| Crystal | Space group | System | Method | Remark | Result | experimental value |
|---|---|---|---|---|---|---|
| orthorhombic Li2CdSiSe2Te2 | Fmm2 | - | PET-MAD-S 1.6+D3(BJ) (machine-learned potential) | - | lowest ω_opt(Γ) (< 0 if imaginary) 44.98 cm⁻¹ | - |
| AlNbO4 | Cmmm | - | MACE-MPA-0 (machine-learned potential) | - | volume per atom 10.7 A^3/atom | - |
| Na4Br3F | Pm-3m | - | PBEsol | - | volume per atom 23.5 A^3/atom | - |
| trigonal Hf2VS2Se4 | P3m1 | - | r2SCAN+D3(BJ) | - | ρ 6.402 g/cm^3; mean distance to the closest neighbouring atom 2.557 Å; length of lattice vector a 3.622 Å; c-axis lattice parameter 17.99 Å; ⟨d⟩ from the V site to its 6 NNs 2.493 Å | - |
| rhombohedral Li2MgHgN2 | R3m | - | LDA | - | volume per atom 11.3 A^3/atom | - |
| tetragonal ordered In0.5Al0.5P | I-42d | -3% biaxial strain parallel to (001) | HSE06 | - | calculated smallest valence-to-conduction band gap at the same k-point 2.473 eV; strain energy 15.86 meV per atom; mean in-plane stress σ∥ (positive = tensile) -3.813 GPa | In0.5Al0.5P (alloy, F-43m): smallest direct gap 2.61 eV (film, 6e+17 carriers per cm³, p-type cladding layer in laser structure, photoreflectance) |
| chalcopyrite CdGeP2 | I-42d | -3% biaxial strain in the (110) plane, other dimensions held | HISS | without LO-TO splitting | highest-frequency Γ mode without LO–TO splitting 446 cm⁻¹ | - |
| orthorhombic Sc3VO4Cl4 | Fmm2 | - | r2SCAN+D3(BJ)-ATM | - | magnetization M 0.17 μB/atom | - |
| La6LuScO2 | Fm-3m | - | MACE-MPA-0 (machine-learned potential) | - | lowest ω_opt(Γ) (< 0 if imaginary) -25.41 cm⁻¹ | - |
| tetragonal AgCuCdSiSe4 | I-4 | +3.6% [110] uniaxial strain | r2SCAN | - | lowest ω_opt(Γ) (< 0 if imaginary) 32.64 cm⁻¹ | - |
| tetragonal TaZr2CN2 | I4mm | - | HSE06 | doubtful: it includes the strain energy of another functional's geometry | formation energy -1.32 eV atom⁻¹ | - |
| orthorhombic Ru2IrNi | Pmm2 | - | MS1 | doubtful: it includes the strain energy of another functional's geometry | formation energy 0.07 eV atom⁻¹ | - |
| MgY3C | Pm-3m | - | HISS+SOC | - | DOS near EF (about ±0.2 eV) 0.783 states/eV per atom | - |
| Sn3Si5 | R3m | - | PBEsol | - | DOS near EF (about ±0.2 eV) 0.195 states/eV per atom; Hill-averaged shear modulus GH 26.53 GPa; VRH-averaged elastic modulus E 69.63 GPa; second-order elastic constant C11 90.23 GPa; second-order elastic constant C12 41.75 GPa; second-order elastic constant C13 42.72 GPa | - |
| La3GaO | P4/mmm | - | r2SCAN | - | DOS near EF (about ±0.2 eV) 0.895 states/eV per atom; intraband plasma frequency ωp (isotropic average) 3.951 eV; ωp (basal plane) 4.320 eV; ωp ∥ c 3.081 eV; ρ0λ averaged over transport directions 13.70 10⁻¹⁶ Ω m²; bulk resistivity × MFP, basal plane 11.61 10⁻¹⁶ Ω m² | - |
| hexagonal LaCu2Ag3 | P6/mmm | - | PBEsol | - | formation energy -0.11 eV atom⁻¹ | - |
| monoclinic CsRb2Ir3S6 | Cm | +2% biaxial strain in (001), no Poisson relaxation | PBEsol | - | strain energy 11.15 meV per atom; mean in-plane stress σ∥ (positive = tensile) 4.063 GPa | - |
| tetragonal Rb2Li2SSe | P4mm | with the lattice vectors of K2Li2SSe | HSE06 | - | calculated smallest valence-to-conduction band gap at the same k-point 4.040 eV | - |
| rhombohedral Ga4BP4Sb | R3m | at a pressure of 12 GPa | PBEsol | without LO-TO splitting | highest-frequency Γ mode without LO–TO splitting 589 cm⁻¹ | - |
| tetragonal SrRuSn3 | I4mm | - | rev-vdW-DF2 | - | DOS near EF (about ±0.2 eV) 0.714 states/eV per atom | - |
| N4S5 | P21 | - | r2SCAN+D3(BJ) | doubtful | conduction-band effective mass 1.51 m_0 | - |
| L12 Ni3Co | Pm-3m | - | RPA@PBEsol | doubtful: it includes the strain energy of another functional's geometry | formation energy 0.01 eV atom⁻¹ | - |
| cubic CaHfF6 | Fm-3m | - | PET-OMAD-S (machine-learned potential) | - | volume per atom 19.0 A^3/atom | - |
| MgZn4S5 | R3m | - | PET-OMAD-S+D3(BJ) (machine-learned potential) | - | volume per atom 19.3 A^3/atom | - |